Calculations on ScGaIn2S6 (space group Pm, #6) (constrained to the ScGaBi2S6 lattice) with r2SCAN yield a lowest optical phonon at the zone centre (negative if imaginary) of 28.73 cm⁻¹, a mean electronic relative permittivity of 5.488 and a long-wavelength refractive index (mean over directions) of 2.343.